HSE06//r2SCAN+rVV10 predicts that the removal of one surface atom as H2O(g) on hydroxylated m-HfO2(001) (7.6 bridging OH/nm²) after adsorption of 3.8 HCl/nm² (in-plane supercell area: 1.05 nm2) (remark: not checked against measurements; an upper bound) has a removal energy (at the easiest site found, with any ligands taken from the surface) of 1.27 eV.